La2 O1 Sn1 (Cmcm, no. 63), temperature: 300; r2SCAN meta-GGA (remark: without scattering by electrons; metallic, and in good metals electrons carry most of the heat; the lattice part leaves out scattering by electrons, so may be too high); largest eigenvalue of κ_lat (r2SCAN, phonon BTE, T = 300 K) 3.80 W/mK; directionally averaged lattice thermal conductivity κl at room temperature for a monoisotopic composition (Peierls–Boltzmann equation, r2SCAN) 3.22 W/mK; r2SCAN-BTE κl ∥ a at room temperature 3.80 W/mK; κL along b at room temperature (r2SCAN, phonon BTE) 2.65 W/mK; lattice contribution to the c-axis thermal conductivity at room temperature from Boltzmann transport theory at the r2SCAN level 3.14 W/mK
Be1 Cd1 S2 (I-42d, no. 122); r2SCAN meta-GGA; r2SCAN-BTE κl ∥ a at room temperature 9.90 W/mK; κL along b at room temperature (r2SCAN, phonon BTE) 9.90 W/mK; lattice contribution to the c-axis thermal conductivity at room temperature from Boltzmann transport theory at the r2SCAN level 7.31 W/mK; phonon mean free path at 50% cumulative lattice thermal conductivity at room temperature (BTE, r2SCAN) 207.2 nm; directionally averaged lattice thermal conductivity κl at room temperature for a monoisotopic composition (Peierls–Boltzmann equation, r2SCAN) 9.30 W/mK; proportion of heat-carrying phonon scattering due to four-phonon interactions in an r2SCAN BTE calculation at room temperature 8.5 %
Er1 N1 O4 (Aem2, no. 39); r2SCAN meta-GGA; high-frequency dielectric constant ε∞ (r2SCAN) 2.98
Re1 Ru3 (P6_3/mmc, no. 194); r2SCAN meta-GGA; square root of the Fermi-surface average of v_F² 4.76 10⁵ m/s; plasma frequency for light polarized along a 5.11 eV; plasma frequency along the b axis 5.11 eV; Drude plasma frequency for E ∥ c 5.91 eV
Sn3 Ti5(0001) surface (P6_3/mcm, no. 193); r²SCAN+rVV10; γ_surf 1.73 J m⁻²
In1 Lu2 (P6_3/mmc, no. 194); r2SCAN meta-GGA; shear modulus μ 36 GPa; E-modulus 91 GPa
Ca1 Co2 F6 (P-31m, no. 162); r²SCAN+U; shear modulus μ 31 GPa; E-modulus 83 GPa
Co2 Fe3(01-18) surface (R-3m, no. 166); r2SCAN meta-GGA; work function 4.51 eV
Cd1 Li3 (I4/mmm, no. 139); r2SCAN meta-GGA; line resistivity at 8 nm linewidth and 300 K (square cross-section, r2SCAN with any spin-orbit coupling correction) 21.5 micro-ohm cm; Drude relaxation time at room temperature (r2SCAN, with any spin-orbit correction) 8.8 fs; phonon contribution to the resistivity at 77 K from Ziman's formula with the r2SCAN functional and any spin-orbit coupling (SOC) correction 1.89 micro-ohm cm; plasma energy ħω_p calculated with r2SCAN, including any SOC shift 6.91 eV; d ln ρe-ph/dT at room temperature (r2SCAN, SOC-corrected where applicable) 0.370 % per K; maximum-to-minimum directional resistivity ratio 1.04
Ca4 Mg1 Sn3 (I4/mcm, no. 140); r²SCAN, for the best-conducting or the mean polarisation (remark: above a zero of ε1 at 1.16 eV that is too damped to count); lowest plasmon energy (best-conducting or mean polarization) 12.09 eV
Al1 Co2 Nd2 (Immm, no. 71); DFT (PBEsol); shear modulus μ 26 GPa; E-modulus 70 GPa
Hf1 Mn1 O6 Sr2 (I4/m, no. 87); Boltzmann equation in r²SCAN+U (remark: without scattering by spins); r2SCAN+U Boltzmann-transport phonon thermal conductivity anisotropy factor (highest/lowest direction) at room temperature 1.13; r2SCAN+U BTE phonon thermal conductivity κph in the direction of poorest heat conduction at room temperature 3.90 W/mK; mean phonon thermal conductivity κph at room temperature calculated using r2SCAN with a Hubbard U correction 4.07 W/mK
Mo1 N2 Zn1 (P6_3mc, no. 186); r²SCANh; volume 10.4 Å^3/atom
Ga1 Gd3 O6 (R-3, no. 148); r2SCAN meta-GGA; calculated energy gap 4.30 eV
ScPt2Si (Pnma); r2SCAN meta-GGA; volume 16.0 Å^3/atom
Al2WO6 (P42/mnm); HSE06 hybrid DFT; calculated energy gap 3.14 eV